Simulation summary

formula, symmetry, theory, remark, result
intermetallic BaHfIrAl, F-43m, DFT (r2SCAN), doubtful: two programs disagree under PBEsol, n at 193 nm 1.648; imaginary part of the refractive index at 193 nm 2.540
SrNbO3 (strontium niobium oxide), R-3c, DFT (r2SCAN), -, n at 193 nm 1.908; imaginary part of the refractive index at 193 nm 1.526
BrInO4Sb2, P4/mmm, DFT (PBEsol), -, n at 193 nm 1.398; imaginary part of the refractive index at 193 nm 1.900; long-wavelength index of refraction (isotropic average) 2.595
CsKMgSe2 (cesium potassium magnesium selenide), I-4m2, DFT (PBEsol), -, n at 193 nm 1.431; imaginary part of the refractive index at 193 nm 1.286; long-wavelength index of refraction (isotropic average) 2.129